| Crystal | Symmetry | Method | Magnetic moment [μB per atom] |
|---|---|---|---|
| LiSbSe<sub>2</sub> | C2/c | r2SCAN+rVV10 | 0.00 |